Ga$_2$Ce [P6/mmm]; vdW-DF2; calculated band gap: 0.0 eV [experiment: band gap = 0 eV (AlB2 type, a metal, no gap)]